DFT results

At the DFT-r2SCAN level, Rb2CdSiO4 [C222_1] shows a mean atoms-in-molecules (AIM) charge on Rb of 0.85 e, a mean atoms-in-molecules (AIM) charge on Cd of 1.30 e, a mean atoms-in-molecules (AIM) charge on Si of 3.29 e and a mean atoms-in-molecules (AIM) charge on O of -1.57 e.